1. monoclinic Ta2NbGe3Si3 [No. 5]: MACE-MPA-0 (machine-learned potential) frequency of the lowest Γ-point optical mode (negative values denote imaginary frequencies) 111.3 cm⁻¹
2. orthorhombic TaW3Mo [No. 42]: EAM (force field) frequency of the lowest Γ-point optical mode (negative values denote imaginary frequencies) 69.37 cm⁻¹
3. orthorhombic Ba6SiGeI4 [No. 43]: SevenNet-0 (machine-learned potential) frequency of the lowest Γ-point optical mode (negative values denote imaginary frequencies) 21.23 cm⁻¹
4. tetragonal MnFeNi [No. 107]: MACE-MPA-0 (machine-learned potential) frequency of the lowest Γ-point optical mode (negative values denote imaginary frequencies) 121.7 cm⁻¹
5. tetragonal Ta2NbC3 [No. 139]: SevenNet-0 (machine-learned potential) frequency of the lowest Γ-point optical mode (negative values denote imaginary frequencies) 69.27 cm⁻¹
6. orthorhombic ordered Hg0.8Zn0.2Te [No. 44]: Stillinger-Weber (force field) frequency of the lowest Γ-point optical mode (negative values denote imaginary frequencies) 32.70 cm⁻¹
7. monoclinic VWSi4 [No. 12]: DFT-PBEsol frequency of the lowest Γ-point optical mode (negative values denote imaginary frequencies) 200.3 cm⁻¹
8. GaBP2 [R3m]: DFT (LDA) frequency of the lowest Γ-point optical mode (negative values denote imaginary frequencies) 125.4 cm⁻¹
9. orthorhombic RuWO5 [No. 38]: DFT-PBEsol frequency of the lowest Γ-point optical mode (negative values denote imaginary frequencies) 69.58 cm⁻¹
10. monoclinic Ta3Ge4Si2 [No. 5]: PET-OMat-S (machine-learned potential) frequency of the lowest Γ-point optical mode (negative values denote imaginary frequencies) 89.55 cm⁻¹
11. trigonal LuY2Ni3Sb3 [No. 156]: PET-OMat-S+D3(BJ) (machine-learned potential) frequency of the lowest Γ-point optical mode (negative values denote imaginary frequencies) 83.21 cm⁻¹
12. monoclinic MgSiO3 [No. 12]: MACE-MPA-0+D3(BJ) (machine-learned potential) frequency of the lowest Γ-point optical mode (negative values denote imaginary frequencies) 164.9 cm⁻¹
13. YNbO4 [P2/c]: DFT-PBE frequency of the lowest Γ-point optical mode (negative values denote imaginary frequencies) 128.5 cm⁻¹
14. monoclinic MgGeO3 [No. 12]: DFT-PBEsol frequency of the lowest Γ-point optical mode (negative values denote imaginary frequencies) 136.1 cm⁻¹, average high-frequency dielectric constant 3.686
15. L10 NiPd [P4/mmm]: DFT-PBE frequency of the lowest Γ-point optical mode (negative values denote imaginary frequencies) 180.4 cm⁻¹
16. PtPdTe4 [P21/c]: DFT-PBEsol frequency of the lowest Γ-point optical mode (negative values denote imaginary frequencies) 45.92 cm⁻¹
17. Al2PAs [R-3m]: DFT-PBE frequency of the lowest Γ-point optical mode (negative values denote imaginary frequencies) 130.2 cm⁻¹
18. monoclinic ordered GaAs0.2Sb0.8 [No. 8]: DFT-PBEsol frequency of the lowest Γ-point optical mode (negative values denote imaginary frequencies) 47.96 cm⁻¹
19. rhombohedral Li4Mg2AuGa [No. 160]: SevenNet-l3i5 (machine-learned potential) frequency of the lowest Γ-point optical mode (negative values denote imaginary frequencies) 50.99 cm⁻¹
20. HfNb2CN2 [P-3m1]: MACE-MPA-0 (machine-learned potential) frequency of the lowest Γ-point optical mode (negative values denote imaginary frequencies) 76.70 cm⁻¹